First-principles data

the reaction HCOOH* → HCOO* + H* on Rh(211) precovered with 2.8 CH2CHCH2 per nm², 1.07 nm² cell by optB88-vdW//rev-vdW-DF2 (remark: not checked against measurements) -> ΔEr (each adsorbed species calculated separately) -0.79 eV
the reaction AlH(Me-amd)* → Al(Me-amd)* + H* on Al/Cu-terminated θ-CuAl2(101), Me-amd: N,N'-dimethylacetamidinate by rev-vdW-DF2 (remark: this method puts whole depositions too far uphill) -> ΔEr (each adsorbed species calculated separately) -0.17 eV
amorphous SiO2 with a surface OH density of 4.1 nm⁻², reaction O-H* + O-Nb(NtBu)(NEt2)2* → (O)2Nb(NtBu)(NEt2)* + HNEt2 (later ligand exchange; following O-H* + Nb(NtBu)(NEt2)3 → O-Nb(NtBu)(NEt2)2* + HNEt2; the grafted Nb is bonded to one O of the surface), cell area 1.45 nm² by rev-vdW-DF2//r2SCAN+rVV10 (remark: not checked against measurements; may be largely strain; one patch of a glass that a learned potential made) -> reaction energy to the separated products 0.20 eV, reaction energy with the products still adsorbed -0.35 eV, energy cost of releasing the product molecule from the surface into the gas phase 0.56 eV
HCOOH(a) → CHOH(a) + O(a) on Ru(0001) precovered with 1.3 hexafluoroacetylacetonato ligands/nm², 1.59 nm² cell, hfac: hexafluoroacetylacetonate by RPBE//rev-vdW-DF2 (remark: not checked against measurements; an adsorbed state may be short-lived) -> ΔEr (each adsorbed species calculated separately) -0.20 eV
the reaction CHNH* → CNH* + H* on Al-terminated D023-ZrAl3(110) by rev-vdW-DF2 (remark: not checked against measurements) -> ΔEr (each adsorbed species calculated separately) 0.75 eV
the reaction IrO(MeCp)* → Ir(MeCp)* + O* on Ir(100) by rev-vdW-DF2 (remark: this method puts whole depositions too far uphill; an adsorbate's ring lies on the surface, and has nearly left its metal) -> ΔEr (each adsorbed species calculated separately) -0.34 eV
reaction Al(N(CH3)2)2(acac)* → Al(N(CH3)2)2* + acac* on Al/Cu-terminated η2-CuAl(001) (axes b < c < a), acac: acetylacetonate by optB88-vdW//rev-vdW-DF2 (remark: this method puts whole depositions too far uphill) -> ΔEr (each adsorbed species calculated separately) 0.29 eV
CH3C(O)CHC(CH2)O* + H* formation from acetylacetonate (acac*) on Al/Ru-terminated RuAl(110), acac: acetylacetonate by r2SCAN+rVV10//rev-vdW-DF2 (remark: not checked against measurements; the slab's lower magnetic state isn't used) -> ΔEr (each adsorbed species calculated separately) -0.32 eV
surface decomposition of CH3C(CH2)OH* to CH3C(CH)OH* + H* on the Al termination of NiAl(100) by optB88-vdW//rev-vdW-DF2 (remark: not checked against measurements) -> ΔEr (each adsorbed species calculated separately) 0.41 eV
elementary step Ti(CH3)Cl3(ads) + H(ads) → TiCl3(ads) + CH4(ads) on C54-TiSi2(131) (Si/Ti termination, axes a < b < c) by rev-vdW-DF2 (remark: this method puts whole depositions too far uphill) -> ΔEr (each adsorbed species calculated separately) -1.20 eV
Si(100)-(2×1), with one F on each dimer atom, etch step (*Si)2(*SiF)SnF + F2(g) → (*Si)(*SiF)SnF2 + *SiF (F2 breaking the Sn-Si back bond; Sn in place of the reacting Si atom), 1.18 nm² cell by rev-vdW-DF2//r2SCAN+rVV10 (remark: not checked against measurements) -> product energy relative to the separated reactants -6.13 eV
phosphosilicate glass (PSG) with P:Si = 1:8 (Si32P4O74 model), reaction Si-O + H2S → Si-SH + H-O of one molecule with one Si-O bond, one site picked for a low-lying product, d(Si–O) = 1.63 Å, ∠Si–O–Si = 137°, attacked Si bound to 4 O, leaving O to 2 Si by r2SCAN on r2SCAN+rVV10 geometries (remark: the same calculation in r2SCAN+rVV10 missed its lab check on reaction energies; the glass is a bond-switching model) -> ΔE_rxn (vs. free molecule + empty glass, negative = favourable) 0.38 eV
hydroxylated α-Al2O3(0001), with 15.3 bridging OH per nm², reaction O-H* + Al2Cl6 → O-Al2Cl5* + HCl (first ligand exchange), 1.37 nm² cell by r2SCAN+rVV10 (remark: not checked against measurements; other bonds change too) -> net energy change from isolated reactants to isolated products -2.03 eV, energy of reaction with all products still adsorbed, relative to the isolated reactants -2.72 eV, energy cost of releasing the product molecule from the surface into the gas phase 0.69 eV
the reaction AlClF* → AlF* + Cl* on Al-terminated Ni2Al3(10-11) by RPBE//rev-vdW-DF2 (remark: this method puts whole depositions too far uphill) -> ΔEr (each adsorbed species calculated separately) -0.51 eV
otherwise clean 2×1 surface of fully strained Si0.5Ge0.5(001) on Si, in-plane strain −2.0%, reaction SbH* → Sb* + H* (decomposition of an adsorbed fragment; the group's H moves to a surface Ge atom that is bonded to its site) bridging neighbouring atoms of two dimers in one row (Si and Si), 2.36 nm² supercell by RPBE//r2SCAN+rVV10 (remark: not checked against measurements; one random arrangement of the alloy; the reference surface relaxed to a lower form) -> reaction energy ΔE 0.08 eV, reaction energy to the product, at the best site found -0.15 eV
clean Ge(001)-2×1, reaction AsH3(g) → AsH2* + H* (dissociative adsorption; AsH2 goes to the Ge atom and H to the P atom) at the two atoms of one dimer (bare Ge and bare P), 2.56 nm² cell by rev-vdW-DF2//r2SCAN+rVV10 (remark: not checked against measurements) -> reaction energy from separated reactants to product -1.29 eV